First-principles data

Calculations on TiGe3As4O2 (P1, no. 1) with RPBE (remark: doubtful: it includes the strain energy of another functional's geometry) yield a ΔE_mix vs. Cmc21 Ge2As2O and Cmc21 Ti2As2O of 72.65 meV per atom.

Calculations on TiGeAs2O (P2_1, no. 4) with RPBE (remark: doubtful: it includes the strain energy of another functional's geometry) yield a ΔE_mix vs. Cmc21 Ge2As2O and Cmc21 Ti2As2O of 93.61 meV per atom.